* zinc-blende InP (F-43m, No. 216), substitutional arsenic on the indium site, charge 0, atom: P with 1 As at 2.51 Å and 3 In at 2.57 Å, 2.5 Å from the defect: PBEsol ΔSCF on r2SCAN geometries (remark: such values missed their lab check, which had only other elements; one k-point can split like atoms by about 0.3 eV) P 2p core-level shift relative to the perfect crystal 0.05 eV
* beta-Si3N4 (P63/m), O on N's site next to P on Si's site, charge 0, on the N site with 3 Si at 1.73 Å, atom: P with 3 N at 1.73 to 1.77 Å, part of the defect: PBEsol ΔSCF on r2SCAN geometries (remark: such values missed their lab check, which had only other elements) P 2p XPS chemical shift vs. P on the Si site (q = +1) -2.73 eV
* wurtzite GaN, pair made of substitutional phosphorus on the nitrogen site and substitutional phosphorus on the nitrogen site, charge 0, atom: P with 4 Ga at 2.19 to 2.21 Å, part of the defect: HSE06 ΔSCF on r2SCAN geometries (remark: such values missed their lab check, which had only other elements) P 2p XPS chemical shift vs. P on the Ga site (q = +2) -6.30 eV
* 4H-SiC (P63mc, No. 186), pair made of substitutional fluorine on the carbon site and substitutional phosphorus on the silicon site, 4H polytype, charge 0, on the Si site with 4 C at 1.89 to 1.90 Å and the C site with 4 Si at 1.89 Å, atom: P with 3 C at 1.85 to 1.88 Å, part of the defect: PBEsol ΔSCF on r2SCAN geometries (remark: such values missed their lab check, which had only other elements) P 2p XPS chemical shift vs. P on the Si site (q = +1) -2.31 eV